With rSCAN, we obtain for V2Se3 (space group R-3c) (remark: not the ground state; doubtful: it includes the strain energy of another functional's geometry) a formation energy per atom of -0.75 eV atom⁻¹.
Calculations on As1 Rh1 Se1 (space group P213) (pressurized to 10 GPa) with rev-vdW-DF2 yield a theoretical band gap E_g of 1.00 eV.
Calculations on Au1 Nd2 Si2 Zn1 (space group P-6m2) (pressurized to 6 GPa) with PBEsol+U yield a mean density of states in a window of roughly ±0.2 eV centred on E_F of 0.613 states/eV per atom, a spin polarization near E_F of 10.32 % and a maximum local spin moment of 2.944 Bohr magnetons.
With DFT (PBEsol), we obtain for ZnAlPSe (space group R3m) a softest optical mode frequency at q = 0 (negative if unstable) of 75.90 cm^-1, a mean electronic dielectric constant ε_∞ of 7.781 and a direction-averaged n(0) of 2.789.
Calculations on PbHgSTe (space group Pmm2) (on the lattice of CdHgSTe) with DFT (r2SCAN) yield a softest optical mode frequency at q = 0 (negative if unstable) of -73.83 cm^-1.
With DFT (PBEsol), we obtain for Cu1 Ga2 La1 (space group R-3m) a formation energy per atom of -0.50 eV atom⁻¹.
With DFT (r2SCAN), we obtain for C1 Ga1 Nb1 Ti1 (space group P-6m2) a mean density of states in a window of roughly ±0.2 eV centred on E_F of 0.295 states/eV per atom.
Calculations on Hf1 S4 Si1 (space group I41/amd) with hybrid DFT (HSE06) yield an electron band mass of 0.35 m₀.